{"formula": "tetragonal WPt3Zn2", "sg": "P4/mmm, tetragonal", "xc": "DFT-r2SCAN", "ħω_p (intraband, unscreened) [eV]": 5.98, "lowest principal unscreened plasma frequency [eV]": 5.74, "lowest plasmon energy ħω_pl [eV]": 19.81, "−ε′/ε″ (633 nm)": 0.10, "solar absorptance α_s (opaque) [%]": 37, "visible transmittance T_vis at a film thickness of 10 nm [%]": 18}